When an In atom (bonded to 6 O at 2.09 to 2.36 Å) in amorphous In-Ga-Zn oxide (In:Ga:Zn = 3:1:1) (defect-free, quenched sample 5) is calculated with r²SCAN (remark: such values missed their lab check, which had only other elements; a learned potential made the glass), the ¹¹⁵In NQCC (C_Q) is -190 MHz and the quadrupolar asymmetry parameter ηQ is 0.29.
When Ir thermal ALD on the Ir(100) surface with Ir(acac)3 as the precursor and SiH4 as the co-reactant (doses: 10 Pa for 2 s then 100 Pa for 10 s, with 5 s purges, acac: acetylacetonate) is calculated with a mean-field microkinetic model on rev-vdW-DF2 (worse than guessing on published processes) (remark: this model missed its lab check; the model has no sink for the precursor's carbon, so any that stays limits growth; saturation is unsure, as dense layers rebuild the surface; no growth of Ir, with solid Si favoured; that may be false, as this functional puts deposition too far uphill), the net per-cycle Ir growth at 100 °C is 0.00 atoms/nm², the net per-cycle Ir growth at 200 °C is 0.00 atoms/nm², the net per-cycle Ir growth at 300 °C is 0.00 atoms/nm² and the net per-cycle Ir growth at 400 °C is 0.00 atoms/nm².
When an O atom (neighbours Ga at 1.85 Å (which has 4 O), Ga at 1.92 Å (5 O), Ga at 1.95 Å (5 O)) in amorphous Ga2O3 (quenched structure 8, no defects) is calculated with r²SCAN (remark: not checked against measurements; a learned potential made the glass), the initial-state chemical shift of the O 1s binding energy from its mean in the defect-free film is -0.19 eV.
When an intermediate of the gas-phase ligand exchange TiHCpCl2 + BH3 → TiH2CpCl + BH2Cl (singlet state, old and new bonds both present) is calculated with ωB97X-D3(BJ), the scissile Ti–Cl bond distance is 2.48 Å, the titanium-chlorine bond order from Mayer analysis for the bond that the reaction breaks is 0.49, the scissile B–H bond distance is 1.25 Å, the boron-hydrogen bond order from Mayer analysis for the bond that the reaction breaks is 0.70, the Ti-H internuclear distance for the bond formed in going from reactants to products is 1.95 Å and the Ti-H Mayer bond order (bond formed by the reaction) is 0.26.